DFT results

Calculations on the initial uptake of tricarbonyl(trimethylenemethane)ruthenium after the inhibitor acetylacetone (enol) (100 Pa; a full layer wherever it stays) on model Cu native oxide (Cu₂O(100), [μ-OH] = 5.6 nm⁻²) vs. a-SiO₂ ([OH] = 4.1 nm⁻²) (precursor at 10 Pa) with transition-state theory on rev-vdW-DF2//r2SCAN+rVV10 (no better than guessing on published processes) (remark: this method missed its lab check on sticking probabilities; first steps on ideal surfaces, not a film's selectivity; one patch of a glass that a learned potential made; the limits are for a further step that takes 1 s or no time; the reference surface relaxed to a lower form; the slab has a lower form; this approach missed its lab check on selectivity; uptake on oxidised Cu is rough) yield a log₁₀ of uptake rate on oxidized Cu over SiO₂ (lower limit, 250 °C) of -15.5, a log₁₀ of uptake rate on oxidized Cu over SiO₂ (lower limit, 350 °C) of -12.9, an upper limit of log10 of the uptake rate on oxidised Cu over that on SiO₂ at 250 °C of -13.1 and an upper limit of log10 of the uptake rate on oxidised Cu over that on SiO₂ at 350 °C of -8.9.